Computed values

monoclinic Ga$_2$O$_3$, Zn$_{\mathrm{Ga}}$-N$_{\mathrm{O}}$, charge +3, spin 1/2, on the Ga site with 4 O at a mean 1.84 Å and the O site with 3 Ga at a mean 1.91 Å, about Cs symmetry, nucleus: Ga with 4 O at 1.78 to 1.97 Å, 2.64 Å from the atom with the most spin, mean of 2 alike
functional: HSE06
remark: the isotropic part lacks core polarization
isotropic hf interaction constant a of ⁶⁹Ga: 79.6 MHz
anisotropic part (A∥ − a$_{iso}$)/2 of the ⁶⁹Ga hyperfine interaction: 5.94 MHz

amorphous gallium zinc oxide with an atomic Ga:Zn ratio of 5:1, O atom (bonded to 2 Ga and 1 Zn; 1.90 Å from the defect) at interstitial H (charge -1; as a hydroxyl; nearest metals Ga at 2.3 Å, Ga at 2.3 Å, Zn at 3.0 Å, Ga at 3.0 Å and Ga at 3.1 Å)
functional: r2SCAN
remark: such values missed their lab check; a learned potential made the glass; the structure isn't a minimum in HSE06; metals trap two of the electrons
C_Q(¹⁷O): 6.24 MHz
asymmetry η$_Q$ of the quadrupole coupling tensor: 0.25

amorphous indium zinc oxide with an atomic In:Zn ratio of 1:2, O atom (neighbours Zn at 1.96 Å (which has 4 O), Zn at 2.01 Å (4 O), In at 2.12 Å (5 O), Zn at 2.28 Å (4 O)), undefected host, quenched structure no. 6, broadening width 1 eV, energies corrected to reproduce the experimental peak in ZnO
functional: LAK with a full core hole on r2SCAN geometries
remark: such values missed their lab check; a learned potential made the glass
O K-edge onset energy (σ = 0.25 Mb): 531.88 eV
center of gravity of the O K-edge absorption from 528 to 548 eV: 538.08 eV
1st peak energy in O K-XANES (of 2 peaks): 534.3 eV
O K-edge photoabsorption peak location (no. 2 of 2): 536.1 eV

a-InGaZnO (In:Ga:Zn = 2:1:1), Ga atom (bonded to 4 O; 3.42 Å from the defect) at an O vacancy (charge +2; the missing O was bonded to 2 Ga and 1 Zn; nearest metals Ga at 1.8 Å, Zn at 1.9 Å, Ga at 2.7 Å, Ga at 2.7 Å and Ga at 3.4 Å)
functional: r2SCAN
remark: such values missed their lab check; a learned potential made the glass
⁷¹Ga quadrupole coupling constant (C_Q): 11.6 MHz
asymmetry η$_Q$ of the quadrupole coupling tensor: 0.77

gas-phase ligand exchange Ga(CH3)3 + Al(N(CH3)2)3 → Ga(N(CH3)2)(CH3)2 + Al(N(CH3)2)2(CH3)
functional: PBE0-D3(BJ)//ωB97X-D3(BJ)
remark: not checked against measurements
ΔH$_{rxn}$ at 298 K: 11.9 kJ mol⁻¹

1L-NbOI$_2$ (NbOI$_2$-type), at +4% strain along the halogen-bridged axis with the other axis held, in a form with no polar shift, on the polar form's lattice
functional: LDA
remark: not checked against measurements; it has no polar well
total energy with respect to the polar structure: 0.0 meV per 8-atom cell

amorphous Cu$_{50}$Ta$_{50}$ with one added Ga atom, largest interstitial voids as initial sites, relaxed, arithmetic mean over sites
functional: r2SCAN
remark: this method missed its lab check; a learned potential made the glass; single hops understate the barrier to diffusion
minimum migration energy for one hop: 0.90 eV

amorphous indium zinc oxide with an atomic In:Zn ratio of 1:1, hydroxyl's O at interstitial H (charge -1; with two electrons trapped on metals)
functional: r2SCAN ΔSCF
remark: a learned potential made the glass; without the cell's charged background, about 0.2 eV higher per unit of positive charge; most sites may ionize in a larger cell; some sites aren't minima in HSE06; most sites include a lasting rearrangement of the glass; most sites are probably less stable than at charge +1
O 1s core-level binding energy shift relative to the O average in the defect-free film, averaged over the 3 sites bonded to 1 In and 2 Zn: 1.04 eV
O 1s BE shift vs. the defect-free film's O mean (average of the 4 sites with 3 Zn as bonded neighbors): 1.32 eV

HF-induced splitting of Ga(NH$_2$)$_2$(NH$_3$)-NHGa(NH$_2$)$_2$(NH$_3$) (GaN model cluster) at its Ga–N bond under aqueous conditions, microsolvated by 3 extra waters, 1 mol/L etchant, metal binds the entering ligand first
functional: r2SCAN-D4/SMD//B3LYP-D4
remark: this method missed its lab check; includes the metal's uptake of water; the metal may hold too few waters; forms with a further bridge, which can be much lower, were left out
Gibbs free energy of the reactant complex relative to the separated reactants at 25 °C: -180.8 kJ mol⁻¹
Gibbs free energy of the first transition state (Ga-F bond formation) relative to the separated reactants at 25 °C: -137.3 kJ mol⁻¹
ΔG(separated reactants → intermediate) at 25 °C, with the bond still intact and a new ligand other than water on the metal: -158.7 kJ mol⁻¹
ΔG$_{TS2}$ relative to the free reactants (Ga-N breaking, T = 25 °C): -119.5 kJ mol⁻¹
ΔG$_{PC}$ relative to isolated reactants (T = 25 °C): -171.4 kJ mol⁻¹

gaseous BMe2(NH3), name: amminedimethylboron
functional: binary-encounter-Bethe (BEB) theory on G0W0 levels//ωB97X-D3(BJ)
remark: not checked against measurements
total electron impact ionisation cross-section at 50 eV: 13.0 Å²
total electron impact ionisation cross-section at 70 eV: 13.3 Å²
total electron impact ionisation cross-section at 100 eV: 12.7 Å²
total electron impact ionisation cross-section at 200 eV: 9.72 Å²
total electron impact ionisation cross-section at 500 eV: 5.57 Å²
total electron impact ionisation cross-section at 1000 eV: 3.35 Å²

V_N–2H complex near the Al$_2$O$_3$/GaN(0001) interface, depth 1.5 Å in the GaN, Ga-polar (0001) face against Al$_2$O$_3$, interface 1
functional: r2SCAN
remark: one site in one model; the defect moves or rebonds away from this site; includes a wider rearrangement of the stack; the passivant doesn't stay bonded at the defect; its depth differs with its charge; not checked against measurements
binding energy (positive if bound) relative to 2 separate atoms of interstitial H 5.1 Å into the GaN (Fermi level at the VBM of GaN): 0.37 eV
binding energy (positive if bound) relative to 2 separate atoms of interstitial H 5.1 Å into the GaN (Fermi level at mid-gap of GaN): 1.05 eV

gaseous HfCpCl2, name: dichloro(cyclopentadienyl)hafnium
functional: G0W0@ωB97X-D3(BJ)//ωB97X-D3(BJ)
remark: not checked against measurements
ionization energy of occupied level 13, counted from the highest, degenerate levels grouped: 24.0 eV
ionization energy of occupied level 14, counted from the highest, degenerate levels grouped: 27.8 eV

monoclinic ZrO2 in P21/c, Ir on Zr's site, charge -2, spin 1/2, about C1 symmetry, nucleus: O with 3 Zr at 2.05 to 2.14 Å, 3.11 Å from the atom with the most spin
functional: r2SCAN on HSE06 geometries
remark: this charge is never the stable one; in a test radical the isotropic part was over 25% off the all-electron value
¹⁷O isotropic hyperfine coupling constant: -3.36 MHz
¹⁷O dipolar hyperfine coupling T (A∥ = a$_{iso}$ + 2T): -0.93 MHz

β-Si$_3$N$_4$(0001) slab with 6.0 NH$_2$ and 6.0 NH surface sites per nm², reaction N-AlMe(OiPr)* + N2H4 → N-Al(OiPr)(NHNH2)* + CH4 (co-reactant's ligand exchange; following N-H* + AlMe2(OiPr) → N-AlMe(OiPr)* + CH4; the grafted Al is bonded to one N and two NH2 of the surface), 1.50 nm² supercell
functional: transition-state theory on HSE06-D3(BJ)//r2SCAN+rVV10
remark: r2SCAN+rVV10 missed its lab check on barriers; a lower path may exist; this method's largest rise lies between other states
base-10 logarithm of the forward reaction rate constant (s⁻¹) from the adsorbed complex at 100 °C: -2.3
base-10 logarithm of the forward reaction rate constant (s⁻¹) from the adsorbed complex at 200 °C: 1.0
base-10 logarithm of the forward reaction rate constant (s⁻¹) from the adsorbed complex at 300 °C: 3.2
base-10 logarithm of the forward reaction rate constant (s⁻¹) from the adsorbed complex at 400 °C: 4.7

antipolar Pbca-HfO$_2$ with 12.5% of the host cations replaced by europium and 3.12% of the oxygen sites left vacant to compensate, stress-free, Hf$_{28}$Eu$_4$O$_{62}$ SQS supercell, one configuration
functional: r2SCAN+rVV10
volume per cation: 34.02 Å3

HfO$_2$ in Pca2$_1$, Sr$_{\mathrm{Hf}}$-N$_{\mathrm{O}}$, charge 0, spin 1/2, on the O site with 3 Hf at a mean 2.10 Å, about C1 symmetry, nucleus: Sr with 7 O at 2.34 to 2.92 Å and 1 N at 2.71 Å, part of the defect, 2.71 Å from the atom with the most spin
functional: r2SCAN on HSE06 geometries
remark: the electron may be partly the host's own
⁸⁷Sr quadrupolar coupling constant C$_Q$: 85.4 MHz
site spin magnetisation (Voronoi-cell integration): 0.002 electrons